Within r2SCAN, LaNi2GeSb (P4/nmm, no. 129) is found to have a formation energy of -0.8 eV/atom.

Bi2GaSbTe6 (Pm, no. 6) was studied in rVV10, where its formation energy equals -0.2 eV/atom.

When GeO2 (phase not stated) is measured, the formation enthalpy is -580 kJ/mol (298 K). Within SCAN, GeO2 (C2/m, no. 12) (remark: doubtful: it includes the strain energy of another functional's geometry) is found to have a formation energy of -1.8 eV/atom.

C10H10I4N2Zn (P21/c, no. 14) was studied in rVV10, where its formation energy equals -0.3 eV/atom.

Y4PdNi2Zn (R-3m, no. 166) was studied in r2SCAN+rVV10, where its formation energy equals -0.5 eV/atom.

Within r2SCAN, LiAgSiSSe2 (P21, no. 4) is found to have a formation energy of -0.7 eV/atom.

HfRhAgSn (F-43m, no. 216) was studied in RPA@r2SCAN, where its formation energy equals -0.4 eV/atom.

Ni4ZnGaN2 (P-6m2) was studied in r2SCAN, where its formation energy equals 0.1 eV/atom.

Within mBEEF, HfPtCuIn (P4222) (remark: doubtful: it includes the strain energy of another functional's geometry) is found to have a formation energy of -0.5 eV/atom.

Nb2MoNi (Fm-3m) was studied in PET-OMat-S (machine-learned potential), where its formation energy equals 0.0 eV/atom.

Pt2ZnGe2 (P-3m1, no. 164) was studied in TM (remark: doubtful: the cell isn't fully relaxed), where its formation energy equals -0.3 eV/atom.

Within r2SCAN, K2BaIrO5 (Immm, no. 71) is found to have a formation energy of -1.7 eV/atom.

Within optB88-vdW, W2Mo3Ni (Pmmm, no. 47) (remark: doubtful: it includes the strain energy of another functional's geometry) is found to have a formation energy of 0.3 eV/atom.

Within HSE06, V4Mo3Ru2 (P-3m1) (remark: doubtful: it includes the strain energy of another functional's geometry) is found to have a formation energy of -0.3 eV/atom.

Within PBEsol, Mn7CuN2 (P4/mmm, no. 123) (remark: doubtful: the cell isn't fully relaxed) is found to have a formation energy of -0.2 eV/atom.

Ti5Se4 (I4/m, no. 87) was studied in r2SCAN-L (remark: doubtful: it includes the strain energy of another functional's geometry), where its formation energy equals -1.1 eV/atom.

RhPbS (P21/c, no. 14) was studied in SCAN, where its formation energy equals -0.5 eV/atom.

BiAlO3 (P21/m, no. 11) was studied in PBEsol, where its formation energy equals -2.1 eV/atom.

Au2Sn3Pb (P42/mcm, no. 132) was studied in HSE06 (remark: doubtful: it includes the strain energy of another functional's geometry), where its formation energy equals 0.0 eV/atom.

Mg2In3GaO8 (R-3m, no. 166) was studied in PBEsol, where its formation energy equals -2.0 eV/atom.

Pt5AlGe (P4/mmm, no. 123) was studied in LDA, where its formation energy equals -0.6 eV/atom.

Within SOGGA, InB4N2P3 (R3m, no. 160) (remark: doubtful: it includes the strain energy of another functional's geometry) is found to have a formation energy of -0.2 eV/atom.

Within PBEsol, Fe2Co5Ni3 (P3m1) is found to have a formation energy of 0.0 eV/atom.

GaB3N2As2 (P-6m2, no. 187) was studied in RPA@r2SCAN (remark: doubtful: it includes the strain energy of another functional's geometry), where its formation energy equals 1.6 eV/atom.